Formula; Space group; Functional; Result
CaMgSi; P-62m; r2SCAN; formation energy -0.49 eV atom⁻¹
K2Hf4Ta2N9; C2/m; r²SCAN+rVV10; mean atomic volume 14.2 A^3/atom